DFT results

HSE run on Cs3BS2O [Pm] (remark: doubtful: it includes the strain energy of another functional's geometry) finished: energy of mixing from Cs3BO3 and Cs3BS3 in the P63/m structure = -2.679 meV/atom